Calculated properties

Crystal, Space group, Case, Method, Remark, Surface energy [J/m^2]
BaMg2Bi2, I4/mmm, "(101) surface, 4.4 Å film", HISS, doubtful: it includes the strain energy of another functional's geometry, 0.45
KNaTl2O2 (010), "Cm, no. 8", film thickness 7.1 Å, SevenNet-l3i5 (machine-learned potential), -, 0.16
BaSrZn2Sn2 (11-20), "P-3m1, no. 164", film thickness 6.9 Å, r2SCAN+SOC, doubtful: it includes the strain energy of another functional's geometry, 0.85
Ag3Cu4 (010), "Cm, no. 8", film thickness 6.9 Å, EAM (force field), -, 1.22
LaNbPO (100), "P4/nmm, no. 129", film thickness 6.0 Å, SevenNet-l3i5 (machine-learned potential), -, 1.13
Ag2AsSe3, Imm2, "(010) surface, 12.0 Å film", DFT (PBEsol), -, 0.24
RuRh4Al5 (110), "P4/mmm, no. 123", film thickness 6.3 Å, BEEF-vdW, doubtful: it includes the strain energy of another functional's geometry, 2.09
BeZnS2 (110), "I-42d, no. 122", film thickness 5.4 Å, MS0, doubtful: it includes the strain energy of another functional's geometry, 0.60
V2AlN (11-20), "P6_3/mmc, no. 194", film thickness 5.7 Å, HSEsol, doubtful: it includes the strain energy of another functional's geometry, 2.65
LaRhGe (001), "C2/m, no. 12", film thickness 5.2 Å, r2SCAN+SOC, doubtful: it includes the strain energy of another functional's geometry, 0.84
SrSn2Te3 (110), "Pmc2_1, no. 26", film thickness 12.1 Å, hybrid DFT (HSE06), -, 0.26
Hf4TiC5 (100), "I4/m, no. 87", film thickness 3.6 Å, DFT (r2SCAN), -, 2.62
V4Au2CN, P-3m1, "(10-10) surface, 5.0 Å film", PET-OMat-S (machine-learned potential), -, 2.17
YTe2 (100), "P4/nmm, no. 129", film thickness 6.6 Å, PET-OMAD-S (machine-learned potential), -, 0.65
Be2Zn3Se5 (11-20), "R3m, no. 160", film thickness 3.8 Å, sX-LDA, doubtful: it includes the strain energy of another functional's geometry, 0.39
Ti5In4 (110), "I4/mmm, no. 139", film thickness 7.1 Å, DFT (r2SCAN), -, 1.76
TiAl (010), "Pmma, no. 51", film thickness 5.8 Å, hybrid DFT (HSE06), doubtful: it includes the strain energy of another functional's geometry, 1.74
BaAl2Sn2 (100), "P4/nmm, no. 129", film thickness 7.6 Å, hybrid DFT (HSE06), doubtful: it includes the strain energy of another functional's geometry, 0.46
ScSnO2, R-3m, "(11-20) surface, 6.4 Å film", MACE-MPA-0 (machine-learned potential), -, 0.94
Rh3Cu7 (110), "C2/m, no. 12", film thickness 10.5 Å, PET-MAD-S 1.6 (machine-learned potential), -, 2.09
SrMgAgSn2 (100), "I-4m2, no. 119", film thickness 11.5 Å, hybrid DFT (HSE06), doubtful: it includes the strain energy of another functional's geometry, 0.80
RhCo (001), "P2/m, no. 10", film thickness 18.9 Å, PET-OMat-S (machine-learned potential), -, 1.87
TaPt (101), "P4/mmm, no. 123", film thickness 13.8 Å, HSE12s, doubtful: it includes the strain energy of another functional's geometry, 2.50
Sr2Cu2HfSe5 (010), "C2/m, no. 12", film thickness 6.0 Å, rev-vdW-DF2, doubtful: it includes the strain energy of another functional's geometry, 0.80